First-principles data

| compound | case | theory | Rh–N(ring) Wiberg bond index | rhodium–hydroxo Wiberg bond order (WBO) | lowest Rh–OH2 Wiberg bond index | largest Wiberg index between rhodium and any aqua ligand |
|---|---|---|---|---|---|---|
| aqueous [Rh(C6H5N3)(OH)(H2O)4]²⁺ | octahedral, singlet, ligand bound by 1 ring N, protonated at ring N; ligand, in any protonation state: benzotriazole | ωB97M-V/SMD//B3LYP-D4 with no outer waters | 0.48 | 0.61 | 0.24 | 0.35 |